1. metallic rhodium (Rh) [Fm-3m], decohesion at a (111) layer of osmium atoms substituting for rhodium, Os at the cleaved surface after relaxation, Os areal density 4.0 nm⁻², i.e. 1 per 4 in-plane primitive cells, uncharged cell, interlayer spacing 2.19 Å at the cut: r2SCAN meta-GGA (remark: r2SCAN probably overstates the clean faces' magnetism) electron work function (of the face with Os) 5.24 eV
2. a single W adatom on Pt(111) with a quarter monolayer of S: DFT (PBEsol) (remark: the same calculation in r2SCAN+rVV10 missed its lab check on metal adatoms; the added element's arrangement is assumed) atomic adsorption energy with respect to the isolated atom (negative means binding) -7.142 eV